Computed values

Formula & Method & Minimum adsorbate–surface B–Mo distance [Å] & Minimum adsorbate–surface H–Mo distance [Å] & Minimum adsorbate–surface F–Mo distance [Å] & Maximum F-B bond length within the adsorbate [Å] & r(B–H) within the adsorbate [Å] \\
\hline
BHF2 adsorbed on the Mo(321) surface & rev-vdW-DF2 & 2.40 & 1.86 & 2.26 & 1.47 & 1.35 \\